DFT results

Task: estimate the r²SCAN+SOC result for a neutral V_In center in CsCl-type YIn (periodic cell with 32 atoms).
Answer: density of electronic states g(E) within roughly 0.4 eV on either side of the Fermi level 0.560 states/eV per atom

Q: What does r²SCAN+SOC give for a Pb_In center (site 1 of 2) in InGaAlSb₃ (P3m1, no. 156) (substituted fraction x = 1/6) (remark: doubtful: it includes the strain energy of another functional's geometry)?
A: The substitutional energy is 1.17 eV.

Q: What does MACE-MPA-0+D3(BJ) (machine-learned potential) give for a Si_B center in AlBN₂ (P3m1, no. 156) (substituted fraction x = 1/9)?
A: The substitutional energy is -0.53 eV.

Task: estimate the AM05 result for YScAl₄ (F4̄3m, no. 216).
Answer: density of electronic states g(E) within roughly 0.4 eV on either side of the Fermi level 0.565 states/eV per atom

Q: What does MS2 give for Hf₂ZrPt₃Al₃ (Amm2, no. 38)?
A: The mean atomic volume is 17.2 Å3/atom.

Task: estimate the HSE06 result for Zr6RuIn2 (P-62m).
Answer: calculated band gap 0.00 eV

Task: estimate the HSE12 result for SrMnTeO₆ (P312, no. 149).
Answer: calculated band gap 4.57 eV

Task: estimate the r²SCAN result for a neutral Pd_Ga center in MgPd₂Ga (P6₃/mmc, no. 194) (periodic cell with 32 atoms).
Answer: average outward movement of the atoms coordinating the defect site 0.097 Å and max. displacement of host atoms 0.120 Å

Task: estimate the GGA-PBEsol result for K₄RhO₅ (I4, no. 79).
Answer: largest atomic spin magnetic moment 1.178 μB

Task: estimate the rVV10 result for a sheet of PtSe2 (R-3m) (3 layers).
Answer: cleaving energy 0.50 J/m^2

Task: estimate the r²SCAN result for a neutral V_Co center in W₃CoB₃ (Cmcm, no. 63) (periodic cell with 42 atoms).
Answer: density of electronic states g(E) within roughly 0.4 eV on either side of the Fermi level 0.363 states/eV per atom

Task: estimate the PBEsol+D3(BJ) result for Mg₂GeSiO₆ (P2₁/c, no. 14).
Answer: reciprocal of the direction-averaged inverse hole effective mass 1.518 mₑ

Task: estimate the GGA-PBEsol result for ScGaAl₂O₆(101̄0) surface (P3̄m1, no. 164) (10.9 Å thick layer).
Answer: surface energy 1.27 J/m^2

Task: estimate the r²SCAN+rVV10 result for MnAl(1 1 0) surface (Pm3̄m, no. 221) (6.2 Å thick layer).
Answer: net magnetization 1.79 Bohr magnetons per atom

Q: What does HSE06 give for the (11-20) surface of SiSn (P63mc) (6.3 Å film, hydrogen-capped)?
A: The ionisation energy is 5.45 eV.

Q: What does HSE06 give for O substituting for N (site 1 of 5) in Ga3Al3N5P (Cm) (1 in 15)?
A: The calculated largest eigenvalue gap in the neighborhood of the Fermi level is 0.268 eV and the calculated energy of the lowest unoccupied state relative to the highest occupied state is 0.000 eV.

Task: estimate the mBEEF result for a Pt_In center in monoclinic In₂Ge₂O₇ (substituted fraction x = 1/6).
Answer: net spin magnetization integrated over the cell 1 μB and largest atomic spin magnetic moment 0.630 μB

Q: What does r²SCAN+D3(BJ) give for Hf₅In(101̄0) surface (P6̄2m, no. 189) (18.8 Å thick layer)?
A: The work function Φ is 3.20 eV.

Q: What does HISS give for MgFe₆P₄ (P6̄m2, no. 187)?
A: The density of electronic states g(E) within roughly 0.4 eV on either side of the Fermi level is 0.176 states/eV per atom, the Hill-averaged shear modulus GH is 168.9 GPa, the VRH Young's modulus is 414.2 GPa, the C11 is 478.7 GPa, the C12 is 126.0 GPa and the C13 is 155.2 GPa.

Task: estimate the r²SCAN result for CoNi₃Al₃ (Imm2, no. 44).
Answer: net magnetization 0.22 Bohr magnetons per atom

Q: What does TPSS give for Lu substituting for Mo in MoIr3 (P63/mmc) (1 in 6) (remark: doubtful: it includes the strain energy of another functional's geometry)?
A: The substitutional energy is -1.26 eV.

Q: What does PET-OMat-S (machine-learned potential) give for a neutral Sn vacancy in Cd2SnGeAs4 (I-42m) (32-atom cell, from the pure elements)?
A: The E_form is 2.67 eV.

Q: What does LDA give for Ti₈C₄N₃O (R3̄m, no. 166)?
A: The density of electronic states g(E) within roughly 0.4 eV on either side of the Fermi level is 0.339 states/eV per atom.

Q: What does HSE06 give for a Pd_Cu center (next to 5 In and 9 Ni) in Ni₅Cu₃In₄ (P3m1, no. 156) (substituted fraction x = 1/9)?
A: The density of electronic states g(E) within roughly 0.4 eV on either side of the Fermi level is 0.371 states/eV per atom.